First-principles data

N2 on GaN(0001) with the top Ga atoms 75% NH2- and 25% NH3-covered (coverage 0.95 per nm², intact) was studied in ωB97M-V//r²SCAN+rVV10 (remark: not checked against measurements; the slab has an unscreened polarization field), where its adsorption energy (negative if bound) equals -0.11 eV.

Zr(NEtMe)4 adsorbed on Ge(100)-(2×1), with one H on each dimer atom (coverage 0.39 per nm², intact) was studied in RPBE-D3//r²SCAN+rVV10 (remark: not checked against measurements), where its adsorption energy (negative if bound) equals -0.68 eV.

NH2 adsorbed on bare rutile SnO2(110) (coverage 0.78 per nm², intact) was studied in HSE06-D3//r²SCAN+rVV10 (remark: not checked against measurements; depends on the slab's thickness), where its adsorption energy (negative if bound) equals -1.63 eV.

Hf(OiPr)4 adsorbed on Si0.5Ge0.5(100)-(2×1), with one H on each dimer atom (coverage 0.41 per nm², intact) was studied in rev-vdW-DF2//r²SCAN+rVV10 (remark: not checked against measurements; one random arrangement of the alloy; counts from the monomer, though the vapour can be largely dimers; at best metastable, as a reacted form is lower in r2SCAN+rVV10), where its adsorption energy (negative if bound) equals -0.73 eV.

Within RPBE//rev-vdW-DF2, H2O adsorbate on Ni2Al3(10-11), Al-terminated (remark: the same calculation in rev-vdW-DF2 missed its lab check) is found to have an adsorption energy E_ads (negative = bound) of -0.42 eV.

Ru(dmpd)2 adsorbed on Ru(10-15) precovered with 5.9 NH per nm² (1.69 nm² cell, dmpd: 2,4-dimethylpentadienyl) was studied in optB88-vdW//rev-vdW-DF2 (remark: the same calculation in rev-vdW-DF2 missed its lab check on clean surfaces; the layer rearranges into a higher form than its reference, and a lower one may exist; the search may have missed a lower arrangement of the layer), where its adsorption energy E_ads (negative = bound) equals -1.72 eV.

Within RPBE//rev-vdW-DF2, adsorbed AlH(CH3)2 on NiAl(110) (mixed Al/Ni termination, 22.4 Ni/nm² preadsorbed) (0.94 nm² cell) (remark: the same calculation in rev-vdW-DF2 missed its lab check on clean surfaces; the surface itself rearranges; the program warned about an electronic state; the layer rearranges into a higher form than its reference, and a lower one may exist; an adsorbed state may be short-lived; it may split as it lands) is found to have an adsorption energy E_ads (negative = bound) of -2.56 eV and a ΔΔE_ads vs. clean surface (positive = weaker binding) of -1.49 eV.

Within RPBE//rev-vdW-DF2, O2 on CH2CHCH2/Ir(211) at a precoverage of 1.8 CH2CHCH2/nm² (1.09 nm² cell) (remark: the same calculation in rev-vdW-DF2 missed its lab check on clean surfaces) is found to have an adsorption energy E_ads (negative = bound) of -1.92 eV.

Within RPBE//rev-vdW-DF2, SiH3Cl adsorbed on Si-terminated IrSi(011) (axes b < a < c) with 7.6 Si per nm² adsorbed beforehand (1.57 nm² cell) (remark: the same calculation in rev-vdW-DF2 missed its lab check on clean surfaces) is found to have an adsorption energy E_ads (negative = bound) of 0.22 eV.

Within optB88-vdW//rev-vdW-DF2, atomic Br coadsorbed with a pre-existing Al(CH3) adlayer (5.7 nm⁻²) on Al-terminated Al3Ti(110) (1.4 nm² cell) (remark: the same calculation in rev-vdW-DF2 missed its lab check on clean surfaces; an adsorbed state may be short-lived; the layer has a lower arrangement that the search missed; the search may have missed a lower arrangement of the layer) is found to have an adsorption energy E_ads (negative = bound) of -3.36 eV and a ΔΔE_ads vs. clean surface (positive = weaker binding) of -0.13 eV.

N2H4 on CH2CHCHCH2/Mo(110) at a precoverage of 1.8 CH2CHCHCH2/nm² (1.12 nm² cell) was studied in RPBE//rev-vdW-DF2 (remark: the same calculation in rev-vdW-DF2 missed its lab check on clean surfaces; the layer has a lower arrangement that the search missed), where its adsorption energy E_ads (negative = bound) equals -0.47 eV and its ΔΔE_ads vs. clean surface (positive = weaker binding) equals 0.45 eV.

atomic I adsorbed on Si-terminated C54-TiSi2(111) precovered with 3.9 (Cp) per nm² (1.82 nm² cell) was studied in r²SCAN+rVV10//rev-vdW-DF2 (remark: the same calculation in rev-vdW-DF2 missed its lab check on clean surfaces; the surface itself rearranges; the layer has a lower arrangement that the search missed), where its adsorption energy E_ads (negative = bound) equals -2.01 eV.

Within rev-vdW-DF2, RuO4 adsorbed on Ru/Si-terminated CsCl-type RuSi(110) precovered with 12.3 O per nm² (0.97 nm² cell) (remark: this method missed its lab check on clean surfaces; the surface itself rearranges; the layer rearranges into a higher form than its reference, and a lower one may exist; an adsorbed state may be short-lived; the layer has a lower arrangement that the search missed; the search may have missed a lower arrangement of the layer; may include a further rebuilding of the surface) is found to have an adsorption energy E_ads (negative = bound) of -4.31 eV and a ΔΔE_ads vs. clean surface (positive = weaker binding) of 0.43 eV.

Within RPBE//rev-vdW-DF2, cyclo-C(CHCH3)CHCHCHCH adsorbed on the Co/Si-terminated CoSi2(110) surface (remark: the same calculation in rev-vdW-DF2 missed its lab check) is found to have an adsorption energy E_ads (negative = bound) of -0.53 eV and a formation energy relative to CH4(g) and H2(g) of 8.50 eV.